monoclinic ThBeAs2 (No. 14) was studied in r²SCAN, where its incompressibility equals 69 GPa.

triclinic V15F32 (No. 2) was studied in r²SCAN, where its incompressibility equals 108 GPa.

orthorhombic Cs3YBi2 (No. 72) was studied in r²SCAN, where its incompressibility equals 11 GPa.

Within r²SCAN+rVV10, rhombohedral Be3InPS3 (No. 160) is found to have an incompressibility of 85 GPa.

orthorhombic Pt3S2 (No. 71) was studied in r²SCAN+rVV10, where its incompressibility equals 166 GPa.

cubic MgBe7Te8 (No. 198) was studied in r²SCAN+rVV10, where its incompressibility equals 57 GPa.

Within r²SCAN+rVV10, orthorhombic Cu2AuTaTe4 (No. 28) is found to have an incompressibility of 36 GPa.

orthorhombic Rb5NiO4 (No. 61) was studied in r²SCAN+U, where its incompressibility equals 25 GPa.

Within r²SCAN+U, NiMn(BO3)2 (R-3) is found to have an incompressibility of 184 GPa.

Within r²SCAN+rVV10, tetragonal ordered ScGa0.5Al2.5 (No. 123) is found to have an incompressibility of 94 GPa.

Within PBEsol, monoclinic Y2PaTc2 (No. 15) is found to have an incompressibility of 99 GPa.

Within r²SCAN+rVV10, Hg2CdZnS4 (I-4) is found to have an incompressibility of 67 GPa.